DFT results

When unstrained VO2 (monoclinic) is measured, the band gap is 0.7 eV (semiconducting phase below 67 C).
Q: What does TPSS give for rutile VO2 (-3.6% axial strain in the [001] direction)?
A: The theoretical band gap is 0.00 eV.

Q: What does Tersoff (force field) give for GeSi3 (space group Imm2) (+0.5% biaxial strain in the (010) plane)?
A: The lowest optical phonon at the zone centre (negative if imaginary) is 131.6 cm⁻¹.